crystal, space group, functional, result
CsKTa2S6, R3m, DFT-r2SCAN, total magnetic moment per atom 0.00 μB per atom
LiCrTe2, P-3m1, r²SCANh, energy gap at the r²SCANh level 0.92 eV; offset of the lowest direct bandgap above the fundamental bandgap with the r2SCANh hybrid functional 0.38 eV
GaI3Cl6, R-3, rev-vdW-DF2, theoretical energy band gap 1.54 eV
CaSnN2, I-42d, "a calculation of effective masses (r²SCAN on HSE06's structure, without spin-orbit coupling)", ⟨mh*⟩ (r²SCAN) 1.35 m0; conduction-band density of states effective mass 0.28 m0; electron effective mass in the lightest direction 0.23 m0; effective electron mass mn* in the direction of largest mass 0.32 m0; energy separation to the next conduction band at the CBM 2.80 eV; valence-band DOS effective mass 2.64 m0